Relaxed structures from a DFT study of P on Si's site next to P on Si's site in Si2N2O (Cmc21)

They can include metastable forms, forms that only their symmetry keeps from distorting, and reference structures, such as a clean host or a free molecule. Many lattices were held, and may come from another functional. Learned potentials proposed many of the starting structures, and made any amorphous part.

A supercell with the defect (32 N, 16 O, 2 P and 30 Si atoms, charge -2), relaxed in r2SCAN:
80
Lattice="8.8847 5.501 0 4.4423 -8.2515 4.8559 4.4423 2.7505 -9.7118" pbc="T T T"
Si 7.256 -0.837 -7.278
Si 6.004 1.929 -7.289
Si 10.506 4.648 -7.259
Si 11.763 1.997 -7.227
O 4.428 1.645 -7.092
O 8.894 4.361 -6.99
N 11.504 3.499 -6.705
N 10.73 6.256 -6.598
N 6.916 0.682 -6.524
N 10.81 0.66 -6.455
N 6.394 3.433 -6.525
N 15.201 3.435 -6.511
Si 11.747 -1.939 -4.892
Si 7.311 0.803 -4.86
Si 16.239 0.824 -4.86
Si 10.437 6.347 -4.908
Si 5.996 -1.958 -4.813
P 10.491 0.801 -4.833
Si 6.031 3.579 -4.848
O 13.303 -1.508 -4.679
O 8.927 1.068 -4.676
O 8.925 -4.353 -4.593
O 13.365 3.699 -4.29
N 10.724 -0.734 -4.15
P 3.824 -0.235 -4.187
N 6.444 -3.453 -4.095
N 11.42 -3.433 -4.088
N 6.965 -0.695 -4.101
N 15.827 -0.668 -4.115
N 11.3 1.869 -4.098
N 6.454 2.082 -4.076
N 10.91 4.924 -4.12
Si 11.73 1.898 -2.507
Si 10.561 4.695 -2.483
Si 5.985 -3.583 -2.442
Si 11.787 -3.575 -2.414
Si 7.278 -0.824 -2.408
Si 10.421 -0.826 -2.428
Si 16.169 -0.81 -2.435
Si 6.068 1.971 -2.391
O 8.959 4.4 -2.262
O 8.854 -1.166 -2.166
O 13.309 1.55 -2.2
O 4.496 1.898 -2.034
N 6.943 -4.792 -1.667
N 6.355 -2.077 -1.677
N 11.357 -2.065 -1.683
N 10.82 0.658 -1.657
N 11.379 3.396 -1.692
N 6.495 3.477 -1.666
N 2.004 0.673 -1.63
N 6.923 0.679 -1.648
Si 7.304 -4.66 0.009
Si 2.859 -1.95 -0.025
Si 6.012 -1.931 0.003
Si 11.736 -1.899 -0.009
Si 1.614 0.821 0.009
Si 10.416 0.821 -0.003
Si 6.001 3.602 -0.018
Si 7.262 0.82 0.064
O 8.894 -4.369 0.249
O 13.3 -1.564 0.228
O 8.85 1.171 0.233
O 4.43 -1.63 0.25
N 11.386 -3.414 0.747
N 6.962 -0.739 0.743
N 6.299 2.089 0.715
N 6.883 -6.134 0.762
N 6.378 -3.427 0.78
N 1.967 -0.693 0.76
N 10.792 -0.682 0.767
N 11.344 2.06 0.759
Si 7.365 -6.378 2.406
Si 5.981 -3.6 2.447
Si 11.829 -3.541 2.412
Si 10.414 -0.846 2.445
O 4.394 -3.901 2.668
O 8.876 -1.288 2.669
N 6.876 -4.856 3.178
N 11.441 -2.034 3.171

A supercell with the defect (32 N, 16 O, 2 P and 30 Si atoms, charge -2), relaxed in HSE06:
80
Lattice="8.8847 5.501 0 4.4423 -8.2515 4.8559 4.4423 2.7505 -9.7118" pbc="T T T"
Si 7.257 -0.834 -7.276
Si 6.005 1.93 -7.287
Si 10.505 4.649 -7.263
Si 11.76 1.996 -7.229
O 4.428 1.658 -7.103
O 8.891 4.377 -7.006
N 11.486 3.492 -6.707
N 10.74 6.251 -6.595
N 6.907 0.68 -6.518
N 6.403 3.429 -6.52
N 15.213 3.433 -6.505
N 10.824 0.653 -6.45
Si 11.745 -1.942 -4.892
Si 7.313 0.804 -4.858
Si 16.233 0.824 -4.859
Si 10.443 6.343 -4.907
Si 5.999 -1.952 -4.81
P 10.493 0.797 -4.831
Si 6.034 3.576 -4.846
O 13.302 -1.527 -4.685
O 8.93 1.053 -4.691
O 8.922 -4.371 -4.602
O 13.371 3.719 -4.3
P 3.82 -0.225 -4.182
N 6.45 -3.447 -4.091
N 11.404 -3.429 -4.083
N 6.962 -0.689 -4.096
N 10.736 -0.731 -4.146
N 15.813 -0.663 -4.111
N 11.287 1.869 -4.09
N 6.465 2.084 -4.072
N 10.92 4.927 -4.112
Si 11.727 1.901 -2.503
Si 10.56 4.698 -2.48
Si 5.986 -3.58 -2.441
Si 11.782 -3.574 -2.413
Si 7.28 -0.821 -2.406
Si 10.425 -0.824 -2.425
Si 16.167 -0.81 -2.434
Si 6.07 1.971 -2.39
O 8.957 4.417 -2.269
O 8.857 -1.148 -2.175
O 13.309 1.57 -2.208
O 4.496 1.908 -2.047
N 6.932 -4.796 -1.664
N 6.368 -2.08 -1.674
N 11.347 -2.068 -1.678
N 11.366 3.394 -1.686
N 6.502 3.473 -1.663
N 2.013 0.67 -1.625
N 6.915 0.677 -1.642
N 10.834 0.654 -1.65
Si 7.304 -4.664 0.009
Si 2.857 -1.951 -0.023
Si 6.013 -1.935 0.003
Si 11.738 -1.902 -0.007
Si 1.613 0.819 0.011
Si 10.42 0.818 0.001
Si 6.002 3.6 -0.018
Si 7.262 0.817 0.066
O 8.895 -4.384 0.238
O 4.43 -1.65 0.24
O 13.304 -1.582 0.218
O 8.852 1.149 0.228
N 6.951 -0.739 0.746
N 6.311 2.093 0.716
N 6.879 -6.135 0.765
N 6.39 -3.426 0.784
N 11.376 -3.412 0.752
N 1.977 -0.689 0.765
N 10.808 -0.678 0.773
N 11.333 2.065 0.766
Si 7.365 -6.38 2.406
Si 5.985 -3.6 2.448
Si 11.825 -3.539 2.414
Si 10.417 -0.842 2.447
O 4.396 -3.885 2.656
O 8.877 -1.269 2.656
N 6.867 -4.862 3.181
N 11.429 -2.038 3.176

A supercell with the defect (32 N, 16 O, 2 P and 30 Si atoms, charge -2), relaxed in PBEsol:
80
Lattice="8.8847 5.501 0 4.4423 -8.2515 4.8559 4.4423 2.7505 -9.7118" pbc="T T T"
Si 7.254 -0.844 -7.279
Si 5.995 1.924 -7.291
Si 10.509 4.637 -7.259
Si 11.766 1.985 -7.226
O 4.422 1.608 -7.064
O 8.9 4.316 -6.964
N 11.548 3.508 -6.706
N 10.703 6.259 -6.615
N 10.795 0.649 -6.471
N 6.931 0.686 -6.531
N 6.377 3.435 -6.531
N 15.155 3.45 -6.513
Si 11.756 -1.949 -4.917
Si 7.317 0.809 -4.861
Si 16.235 0.84 -4.863
Si 10.415 6.357 -4.921
Si 5.96 -1.936 -4.806
P 10.496 0.795 -4.842
Si 6.022 3.583 -4.849
O 13.301 -1.475 -4.666
O 8.932 1.098 -4.653
O 8.917 -4.31 -4.562
N 10.71 -0.748 -4.173
P 3.796 -0.169 -4.196
O 13.348 3.755 -4.197
N 6.404 -3.448 -4.109
N 11.439 -3.442 -4.096
N 6.971 -0.693 -4.105
N 15.839 -0.665 -4.125
N 11.339 1.871 -4.132
N 6.439 2.08 -4.078
N 10.901 4.921 -4.142
Si 2.964 1.802 -2.481
Si 11.735 1.893 -2.522
Si 10.552 4.689 -2.494
Si 5.972 -3.583 -2.446
Si 11.796 -3.585 -2.416
Si 7.288 -0.83 -2.408
Si 10.419 -0.837 -2.444
Si 16.168 -0.811 -2.439
Si 6.081 1.967 -2.381
O 8.956 4.358 -2.267
O 8.859 -1.215 -2.161
O 13.304 1.515 -2.174
O 4.519 1.866 -1.963
N 6.957 -4.783 -1.683
N 6.337 -2.071 -1.683
N 11.375 -2.062 -1.696
N 10.798 0.661 -1.678
N 11.396 3.398 -1.709
N 6.489 3.486 -1.671
N 1.977 0.664 -1.635
N 6.958 0.68 -1.647
Si 7.301 -4.654 0
Si 2.86 -1.942 -0.032
Si 6.002 -1.926 0.003
Si 11.727 -1.891 -0.014
Si 1.601 0.827 0.008
Si 10.411 0.83 -0.013
Si 5.993 3.608 -0.02
Si 7.27 0.824 0.075
O 13.288 -1.532 0.249
O 8.887 -4.342 0.27
O 4.425 -1.586 0.267
O 8.853 1.213 0.256
N 6.889 -6.14 0.737
N 11.389 -3.411 0.738
N 6.979 -0.747 0.742
N 6.281 2.087 0.711
N 11.363 2.058 0.749
N 6.349 -3.435 0.768
N 1.939 -0.699 0.75
N 10.769 -0.678 0.759
Si 5.977 -3.63 2.443
Si 11.83 -3.536 2.406
Si 10.4 -0.844 2.445
O 4.387 -3.946 2.691
O 8.873 -1.333 2.687
N 6.9 -4.888 3.146
N 11.46 -2.019 3.16

A supercell with the defect (32 N, 16 O, 2 P and 30 Si atoms, charge -2), relaxed in RPBE:
80
Lattice="8.8847 5.501 0 4.4423 -8.2515 4.8559 4.4423 2.7505 -9.7118" pbc="T T T"
Si 7.265 -0.854 -7.28
Si 5.989 1.913 -7.293
Si 10.505 4.626 -7.259
Si 11.772 1.982 -7.228
O 4.42 1.555 -7.052
O 8.901 4.259 -6.945
N 11.578 3.516 -6.718
N 10.672 6.265 -6.625
N 6.957 0.688 -6.538
N 10.772 0.653 -6.483
N 6.351 3.436 -6.539
N 15.134 3.456 -6.521
Si 11.762 -1.948 -4.922
Si 7.328 0.818 -4.861
Si 16.241 0.849 -4.864
Si 10.393 6.375 -4.926
Si 5.957 -1.927 -4.807
P 10.497 0.799 -4.844
Si 6.014 3.59 -4.85
O 13.297 -1.435 -4.646
O 8.936 1.158 -4.626
O 8.916 -4.261 -4.545
N 10.681 -0.762 -4.183
P 3.762 -0.143 -4.209
O 13.348 3.788 -4.188
N 10.853 4.917 -4.157
N 6.381 -3.452 -4.117
N 11.464 -3.452 -4.104
N 6.998 -0.697 -4.113
N 15.862 -0.669 -4.134
N 11.383 1.856 -4.146
N 6.415 2.076 -4.083
Si 2.975 1.769 -2.493
Si 11.741 1.878 -2.524
Si 10.536 4.679 -2.498
Si 5.969 -3.59 -2.445
Si 11.804 -3.598 -2.417
Si 10.413 -0.852 -2.447
Si 7.299 -0.839 -2.408
Si 16.172 -0.821 -2.44
Si 6.08 1.96 -2.377
O 13.307 1.474 -2.156
O 8.948 4.299 -2.248
O 8.86 -1.273 -2.143
O 4.525 1.796 -1.932
N 6.984 -4.777 -1.694
N 6.316 -2.065 -1.69
N 11.399 -2.063 -1.707
N 6.994 0.686 -1.655
N 10.772 0.66 -1.688
N 11.414 3.398 -1.721
N 6.455 3.495 -1.68
N 1.943 0.664 -1.644
Si 7.301 -4.64 -0.001
Si 2.865 -1.934 -0.037
Si 5.996 -1.912 0.001
Si 11.722 -1.881 -0.017
Si 1.594 0.833 0.007
Si 10.404 0.84 -0.015
Si 5.985 3.616 -0.018
Si 7.281 0.836 0.077
O 8.884 -4.297 0.29
O 4.423 -1.528 0.276
O 13.274 -1.469 0.258
O 8.856 1.275 0.269
N 6.886 -6.13 0.729
N 11.409 -3.414 0.729
N 1.911 -0.707 0.741
N 7.006 -0.749 0.731
N 10.732 -0.683 0.75
N 6.259 2.083 0.705
N 11.394 2.05 0.738
N 6.322 -3.433 0.758
Si 5.977 -3.644 2.442
Si 11.831 -3.543 2.406
Si 10.392 -0.85 2.445
O 4.39 -4 2.708
O 8.872 -1.369 2.709
N 6.931 -4.89 3.133
N 11.483 -2.011 3.15
